Calculated properties

According to r²SCAN, FeNiO2 [Fd-3m] (remark: not the ground state) has a net magnetic moment μ of 1.50 μB/atom.

At the r2SCAN+rVV10 level, Co3Fe [Pm-3m] shows a net magnetic moment μ of 2.03 μB/atom.